DFT results

## a free-standing (110) film of 8 cation layers cut from monoclinic (P21/c) Hf0.5Zr0.5O2, Hf and Zr in alternate planes, with 3 HF taken up on each face per 38 Å² cell
LDA on r²SCAN+rVV10 geometries results
remark: not checked against measurements
surface formation energy (mean of both faces, relative to the crystal and free HF at 0 K): -1.11 J/m2
E − E$_{ref}$ (ref.: bulk monoclinic P21/c with isolated HF at 0 K): -329.5 meV per cation
bulk energy difference ΔE, parent phase minus monoclinic (P21/c) phase: 0.3 meV per cation
reaction energy per HF taken up by the bare film (negative if exothermic): -2.182 eV